DFT results

When Pb₃S₄ [Pbam] is calculated with LDA (remark: doubtful: it includes the strain energy of another functional's geometry), the energy of formation is -0.39 eV per atom.
When PtGe₄ [P3₁21] is calculated with SevenNet-0 (machine-learned potential) (remark: without LO-TO splitting), the top optical phonon is 194 cm⁻¹.
We ran HISS on UGeSe [I4/mmm] (+1.5% uniaxial strain along [001], other dimensions held) and found that its net moment is 0.81 μB per atom.
When NbTaB₃ [Amm2] (+0.5% strain applied along the [010] axis) is calculated with r2SCAN, the longest distance from Nb to its first shell of neighbours is 2.555 Å and the mean transverse strain is -0.123 %.